Task: estimate the r2SCAN meta-GGA result for CrTi2HfC4 [Cm].
Answer: density of electronic states g(E) within roughly 0.4 eV on either side of the Fermi level 0.287 states/eV per atom, spin polarisation of the electronic states near the Fermi level 50.40 % and maximum local spin moment 1.949 μ_B

Task: estimate the MACE-MPA-0+D3(BJ) (machine-learned potential) result for CuHg2BSe4 [I-4].
Answer: formation energy -0.14 eV atom⁻¹